First-principles data

Compound  System  Functional  Remark  Result
amorphous ternary oxide containing gallium and zinc in a mole ratio of 2 to 1  Zn atom (bonded to 4 O; 3.72 Å from the defect) at an O vacancy (charge 0; the missing O was bonded to 2 Ga and 1 Zn; nearest metals Ga at 1.5 Å, Ga at 1.7 Å, Zn at 2.6 Å, Zn at 3.2 Å and Ga at 3.6 Å)  r2SCAN  such values missed their lab check; a learned potential made the glass; the sign means little, as η is near 1  C_Q (e²qQ/h) of ⁶⁷Zn -12.9 MHz; EFG asymmetry parameter η 1
Mo_i in amorphous Hf2Si2O5N2  charge state +4, E_F at midgap, averaged over the lowest-energy site of each cell  r2SCAN  not checked against measurements; a learned potential made the glass  solution energy referenced to bulk Mo 3.50 eV; formation energy with μ_Mo set to the energy of an isolated Mo atom -2.11 eV
Ti(N(CH3)2)2Cl2 adsorbed on Si-terminated C54-TiSi2(111) precovered with 8.8 Cl per nm²  supercell area of 1.36 nm²  RPBE//rev-vdW-DF2  the same calculation in rev-vdW-DF2 missed its lab check on clean surfaces; the surface itself rearranges; the layer rearranges into a lower form than its reference; the search may have missed a lower arrangement of the layer; may include a further rebuilding of the surface; it binds differently on the clean surface  shift in adsorption energy vs. the clean surface (positive if weaker) 0.22 eV
Y-doped Σ9 (221)[1-10] symmetric tilt grain boundary in bcc Mo  0.89 nm² per solute atom  RPBE  only its sign in r2SCAN was checked against measurements  Rice-Wang strengthening energy per solute atom (positive = strengthening, negative = embrittling), solute left at its as-cleaved site -0.33 eV